Simulation summary

When Cu2TiTe3 in C2/m is calculated with DFT (r2SCAN), the mean Te 3d5/2 core-level shift due to screening is 0.65 eV.